Calculated properties

At the DFT (PBE) level, rutile tin dioxide (P42/mnm) (biaxially strained by +3% in the (001) plane, cell otherwise fixed) (remark: doubtful) shows a strain energy Es of 21.00 meV atom⁻¹. According to DFT (PBEsol), cubic Ag2O (Pn-3m) (+1.6% biaxial strain in the (110) plane) has a strain energy Es of -0.183 meV atom⁻¹ and a mean in-plane normal stress in the tension-positive convention of -0.077 GPa. At the optB86b-vdW level, an isolated sheet of HfZrS2Se2 (biaxially strained in plane by +1%) shows a strain energy Es of 2.011 meV atom⁻¹ and an average in-plane stress (tensile positive) of 0.858 N/m. According to PET-OMAD-S (machine-learned potential), Hf5NbC6 (C2/m) (+2.4% biaxial strain in the (001) plane) has a strain energy Es of 18.60 meV atom⁻¹ and a mean in-plane normal stress in the tension-positive convention of 10.36 GPa. According to PET-OMAD-S+D3(BJ) (machine-learned potential), tetragonal barium peroxide (I4/mmm) (shear strain of +3.6% between the [001] and [100] directions) has a strain energy Es of 1.797 meV atom⁻¹ and a shear component of the stress tensor of 1.019 GPa. According to MACE-MPA-0 (machine-learned potential), 14H-SiC (P3m1) (-3% biaxial strain in the (10-10) plane) has a strain energy Es of 32.48 meV atom⁻¹ and a mean in-plane normal stress in the tension-positive convention of -17.32 GPa. At the DFT-LDA level, Al6PAs3Sb2 (Pmm2) (uniaxial strain ∥ [010]: -1.2%) shows a strain energy Es of 1.129 meV atom⁻¹ and a tension-positive uniaxial stress of -1.224 GPa. At the DFT (PBEsol) level, ScAl3C3 (P63/mmc) (uniaxial strain ∥ [0001]: -1%) shows a strain energy Es of 1.114 meV atom⁻¹ and a tension-positive uniaxial stress of -3.033 GPa. According to DFT-LDA, an isolated sheet of MoSTe (biaxially strained in plane by +3%) has a strain energy Es of 24.54 meV atom⁻¹ and an average in-plane stress (tensile positive) of 3.897 N/m. According to PET-OMat-S (machine-learned potential), layered perovskite potassium tetrafluoronickelate(II) (under biaxial strain of -1.2% in the (001) plane) has a strain energy Es of 1.454 meV atom⁻¹ and a mean in-plane normal stress in the tension-positive convention of -1.280 GPa. At the DFT (r2SCAN) level, In2GaPSb2 (I-4m2) (under uniaxial strain of +2% in the [001] direction, other dimensions fixed) shows a strain energy Es of 2.873 meV atom⁻¹ and a tension-positive uniaxial stress of 1.545 GPa. At the EAM (force field) level, Fe3Co2Ni (P4/mmm) (shear strain of +1.8% between the [100] and [001] directions) shows a strain energy Es of 1.390 meV atom⁻¹ and a shear component of the stress tensor of 2.165 GPa. At the PBE+D3 level, černýite (copper cadmium tin sulfide) (under biaxial strain of -1.2% in the (001) plane) shows a strain energy Es of 1.335 meV atom⁻¹ and a mean in-plane normal stress in the tension-positive convention of -0.869 GPa. At the DFT (PBE) level, aluminum niobate (Cmmm) (under biaxial strain of +2.4% in the (010) plane) shows a strain energy Es of 18.76 meV atom⁻¹ and a mean in-plane normal stress in the tension-positive convention of 11.63 GPa. According to DFT (r2SCAN), Cu2GaAlO4 (P-3m1) (under biaxial strain of +1% in the (0001) plane) has a strain energy Es of 2.133 meV atom⁻¹ and a mean in-plane normal stress in the tension-positive convention of 3.236 GPa. At the GFN1-xTB (tight binding) level, Sn3Si7 (I-4m2) (uniaxial strain ∥ [001]: -1.5%) shows a strain energy Es of 1.069 meV atom⁻¹ and a tension-positive uniaxial stress of -0.921 GPa. According to rigid-ion Morse (force field), cubic BaTiO3 (Pm-3m) (-1.2% uniaxial strain along [110]) has a strain energy Es of 1.375 meV atom⁻¹ and a tension-positive uniaxial stress of -2.890 GPa. According to PET-OMAD-S (machine-learned potential), InGaO3 (R-3) (shear strain of +2.25% between the [1-100] and [11-20] directions) has a strain energy Es of 1.453 meV atom⁻¹ and a shear component of the stress tensor of 1.842 GPa. At the DFT (PBEsol) level, NiAs-type magnesium telluride (P63/mmc) (biaxially strained by +2% in the (10-10) plane, cell otherwise fixed) shows a strain energy Es of 7.120 meV atom⁻¹ and a mean in-plane normal stress in the tension-positive convention of 2.138 GPa. At the DFT (r2SCAN) level, a sheet of BN (+3% biaxial strain in its plane) shows a strain energy Es of 51.51 meV atom⁻¹ and an average in-plane stress (tensile positive) of 9.612 N/m. According to MACE-MPA-0 (machine-learned potential), TiWNi4 (C2/m) (-1% biaxial strain in the (010) plane) has a strain energy Es of 1.962 meV atom⁻¹ and a mean in-plane normal stress in the tension-positive convention of -2.506 GPa. According to r2SCAN+D3(BJ), SnPt2S3Se3 (P3m1) (uniaxial strain ∥ [11-20]: +1.5%) has a strain energy Es of 2.103 meV atom⁻¹ and a tension-positive uniaxial stress of 2.098 GPa. According to PET-OMat-S (machine-learned potential), Rh2Co3Cu3Al8 (Pmm2) (shear strain of +1.12% between the [100] and [010] directions) has a strain energy Es of 0.540 meV atom⁻¹ and a shear component of the stress tensor of 1.203 GPa. At the AM05 level, GaAl4P5 (I-4m2) (under biaxial strain of -1% in the (001) plane) shows a strain energy Es of 1.699 meV atom⁻¹ and a mean in-plane normal stress in the tension-positive convention of -1.335 GPa.